Computed values

| compound | symmetry | case | functional | calculated band gap [eV] |
|---|---|---|---|---|
| TiNbSi | P-62m | - | mBEEF | 0.00 |
| Co2PtAl3 | P2/m | - | r2SCAN | 0.00 |
| trigonal Ti6Sn2O | P-3m1, No. 164 | (0001)-oriented surface, 4.7 Å thin film | r2SCAN | 0.00 |
| orthorhombic CdHg2Zn2Se5 | Imm2, No. 44 | (1 0 0)-oriented surface, 6.2 Å thin film | HSE06 | 1.66 |
| monoclinic Hg2Zn3Se3STe | Pm, No. 6 | - | HSE06 | 0.68 |
| hexagonal Y2LuScO6 | P-6m2, No. 187 | - | HSE06 | 4.88 |
| Nb2WMo | F-43m | (110) surface, 6.8 Å film | r2SCAN | 0.00 |
| NbOBr2 | C2 | - | HISS | 2.29 |
| trigonal TiPd2O6 | P-31m, No. 162 | - | LDA | 0.76 |
| monoclinic CdZnSeTe | Cc, No. 9 | (0 1 0)-oriented surface, 8.6 Å thin film | HISS | 2.75 |
| rhombohedral YRuCo2Ga4 | R-3m, No. 166 | (10-10)-oriented surface, 3.5 Å thin film | HSE06 | 0.00 |
| tetragonal Mg3Au2In | P4/mmm, No. 123 | (1 0 1)-oriented surface, 9.5 Å thin film | HSE06 | 0.00 |
| rhombohedral Ba3FeRuO8 | R3m, No. 160 | - | HSE06 | 0.00 |
| rhombohedral Pb4SnSSe4 | R3m, No. 160 | (11-20)-oriented surface, 4.3 Å thin film | HSE06 | 1.99 |
| trigonal NiAuSnSb | P3m1, No. 156 | - | OFR2 | 0.00 |
| PdSe | - | (11-20) thin film, thickness ~11 Å, Te replacing the outermost Se atoms | HSE06 | 0.00 |
| Bi2Sb4SeTe8 | Cm | - | HSE06+D3 | 0.63 |
| monoclinic Ga2AlAsTe3 | Cm, No. 8 | (0 1 0)-oriented surface, 4.1 Å thin film | HSE06 | 2.59 |
| tetragonal Y5InSe4 | I4/m, No. 87 | (1 1 0)-oriented surface, 12.9 Å thin film | HSE06 | 0.00 |
| monoclinic Na5Cl4Br | C2/m, No. 12 | - | r²SCAN+D3(BJ) | 5.31 |
| tetragonal LaCoPdP2 | P4/nmm, No. 129 | - | r2SCAN | 0.00 |
| ThSe | - | (110) film, about 10 Å thick, with La for the outermost Th | HSE06 | 0.00 |
| BaLaNO | R3m | - | PBEsol+D3 | 0.91 |
| triclinic BaCu8P4 | P-1, No. 2 | (1 0 0)-oriented surface, 15.1 Å thin film | HISS | 0.00 |